Sr2TiCrO6 (space group Fm-3m) by HSE06 => largest on-site spin moment 1.928 Bohr magnetons
Mn2ZnC (space group P63/mmc), neutral Mn-on-Zn antisite, 32-atom cell by r2SCAN+rVV10 (remark: doubtful: the result may have an error that comes from the set-up or the analysis) => largest on-site spin moment 3.929 Bohr magnetons
Li2 Na2 Np1 O5 (space group Cm, monoclinic) by MS1 => largest on-site spin moment 1.099 Bohr magnetons
Co1 Fe1 La2 O6 (space group R-3, rhombohedral), (11-20) surface, t_film = 5.4 Å by r2SCAN+rVV10 => largest on-site spin moment 3.671 Bohr magnetons